DFT results

According to r2SCAN+rVV10, EtOH adsorbed on chlorinated α-Al2O3(0001), with 5.1 terminal Cl and 5.1 bridging OH per nm² (coverage 0.73 per nm², intact) has a shortest interfacial O-Al bond, adsorbate O to substrate Al of 2.08 Å, an O-H(surf)···O hydrogen bond length (shortest, H···O) of 1.54 Å, a largest C-O bond length change, adsorbed minus free molecule of 0.068 Å, a largest O-H bond length change, adsorbed minus free molecule of 0.014 Å and a largest C-H bond length change, adsorbed minus free molecule of -0.011 Å.

At the rev-vdW-DF2 level, OH adsorbed on Al/Rh-terminated RhAl(110) precovered with 3.0 AlCl per nm² (1.01 nm² cell) (remark: the search may have missed a lower arrangement of the layer) shows a nearest-neighbour O_ads–Al_surf distance of 1.79 Å and an internal O-H bond length of the adsorbate of 0.97 Å.